First-principles data

V2IrC [R3m, no. 160] by DFT-r2SCAN => total DOS at the Fermi energy calculated with SOC 0.40 per eV per atom, E_coh (SOC) 6.42 eV atom⁻¹